Calculated properties

[DFT-LDA] tetragonal HfNi2Si2 in I4/mmm, #139, lanthanum replacing hafnium, 1 in every 5 substituted (remark: doubtful: it includes the strain energy of another functional's geometry): substitution energy = 0.68 eV
[PET-OMat-S (machine-learned potential)] triclinic Ge2SnTe4 in P-1, #2, antimony replacing germanium, 1 in every 10 substituted: substitution energy = -0.17 eV
[vdW-DF2] half-Heusler TiPtGe in F-43m, Ru substituting for Ge, 1 in 8: substitution energy = 2.67 eV
[PET-OMAD-S (machine-learned potential)] triclinic Au10Zn2Bi in P-1, #2, aluminum replacing zinc (site 1 of 2), 1 in every 4 substituted: substitution energy = -0.53 eV
[HSE06 hybrid DFT] stannite Cu2CdGeSe4 in I-42m, #121, palladium replacing germanium, 1 in every 5 substituted (remark: doubtful: it includes the strain energy of another functional's geometry): substitution energy = 2.01 eV
[SevenNet-0 (machine-learned potential)] rhombohedral ScAl2CNO in R-3m, #166, arsenic replacing oxygen, 1 in every 8 substituted: substitution energy = 7.65 eV
[DFT-LDA] tetragonal CdInAlSe4 in I-4, #82, sulfur replacing selenium, 1 in every 20 substituted (remark: doubtful: it includes the strain energy of another functional's geometry): substitution energy = -0.40 eV
[DFT (PBEsol)] Sb2SSeTe, Pb substituting for Sb (site 4 of 6) in a sheet, 1 in 18: substitution energy = -0.05 eV
[r2SCAN meta-GGA] TiCu3Zn4 in P4/mmm, Fe substituting for Cu (site 3 of 3), 1 in 12 (remark: doubtful): substitution energy = 0.71 eV
[r²SCAN+rVV10] AcFBrI, sulfur replacing fluorine in a sheet, 1 in every 9 substituted (remark: doubtful: it includes the strain energy of another functional's geometry): substitution energy = 5.86 eV
[r2SCAN meta-GGA] tetragonal CaMgSn6 in P4/mmm, #123, yttrium replacing calcium, 1 in every 4 substituted: substitution energy = -0.23 eV
[OFR2] cubic PtSi2 in Fm-3m, #225, aluminum replacing platinum, 1 in every 16 substituted (remark: doubtful: it includes the strain energy of another functional's geometry): substitution energy = 2.89 eV
[r²SCAN+D3(BJ)] tetragonal LaLuCu2O2Se2 in P4mm, #99, antimony replacing selenium (site 2 of 2), 1 in every 8 substituted: substitution energy = 2.11 eV
[GAM] trigonal IrGe4 in P3_121, #152, magnesium replacing germanium (site 2 of 3), 1 in every 24 substituted (remark: doubtful: it includes the strain energy of another functional's geometry): substitution energy = 0.85 eV
[DFT (PBEsol)] tetragonal ordered HgSn0.5Si0.5P2 in I-4, #82, tellurium replacing phosphorus, 1 in every 16 substituted (remark: doubtful): substitution energy = 0.79 eV
[r2SCAN meta-GGA] tetragonal BeZn3Te4 in P-4m2, #115, antimony replacing tellurium (next to 2 Be and 2 Zn), 1 in every 16 substituted: substitution energy = 1.67 eV
[HSE06 hybrid DFT] monoclinic AgCd2GaS2Se2 in Pm, #6, aluminum replacing gallium, 1 in every 4 substituted: substitution energy = -0.85 eV
[DFT (PBEsol)] orthorhombic Hf4AuZn3 in Pmm2, #25, zirconium replacing hafnium (next to 2 Au, 6 Hf and 5 Zn), 1 in every 16 substituted: substitution energy = -0.11 eV
[r²SCAN+SOC] rhombohedral PtBi2Se in R-3m, #166, chlorine replacing selenium, 1 in every 7 substituted (remark: doubtful: it includes the strain energy of another functional's geometry): substitution energy = -1.05 eV
[DFT (PBEsol)] L12 TiPt3 in Pm-3m, #221, lutetium replacing titanium, 1 in every 8 substituted: substitution energy = -0.97 eV
[DFT (PBEsol)] triclinic ordered Mg0.5Hg0.5Se in P1, #1, lithium replacing mercury (site 1 of 2), 1 in every 8 substituted: substitution energy = -0.72 eV
[vdW-DF3-opt2] orthorhombic TaTi3Si2Ge2 in Pmm2, #25, molybdenum replacing tantalum, 1 in every 4 substituted (remark: doubtful: it includes the strain energy of another functional's geometry): substitution energy = 0.29 eV
[rVV10] trigonal ordered Hf0.6Ti0.4Se1.8Te0.2 in P3m1, #156, niobium replacing hafnium (site 1 of 3), 1 in every 9 substituted: substitution energy = 1.78 eV
[rev-vdW-DF2] rhombohedral Sr2YAsO6 in R-3, #148, germanium replacing arsenic, 1 in every 4 substituted (remark: doubtful: it includes the strain energy of another functional's geometry): substitution energy = 0.33 eV
[HSE06 hybrid DFT] monoclinic Tl2Hg3Se4 in C2/c, #15, phosphorus replacing selenium (site 1 of 2), 1 in every 16 substituted (remark: doubtful: it includes the strain energy of another functional's geometry): substitution energy = 2.15 eV
[DFT (PBEsol)] orthorhombic InSe in Pmmn, #59, tin replacing indium (6-fold site), 1 in every 12 substituted: substitution energy = 0.04 eV
[MS1] LiCu2TaSe4 in P-42m, Hf substituting for Ta, 1 in 4 (remark: doubtful: it includes the strain energy of another functional's geometry): substitution energy = -0.27 eV
[r2SCAN meta-GGA] orthorhombic IrNiCu2Al4 in Cmm2, #35, platinum replacing iridium, 1 in every 4 substituted: substitution energy = 0.17 eV
[r²SCAN+SOC] hexagonal Hf2InN in P6_3/mmc, #194, zirconium replacing hafnium, 1 in every 16 substituted (remark: doubtful: it includes the strain energy of another functional's geometry): substitution energy = -0.20 eV
[DFT (PBEsol)] trigonal Sc3Cu3SiGe2 in P31m, #157, zinc replacing copper, 1 in every 9 substituted: substitution energy = 0.23 eV
[PET-OMat-S (machine-learned potential)] orthorhombic La2Pd3ZnGe4 in C222, #21, copper replacing germanium (site 2 of 3), 1 in every 12 substituted: substitution energy = 0.89 eV
[DFT (PBEsol)] tetragonal YPtCuGa2 in P4/nmm, #129, zirconium replacing yttrium, 1 in every 6 substituted (remark: doubtful: it relaxed to a cell whose proportions differ from the given one's by over 8%): substitution energy = 1.09 eV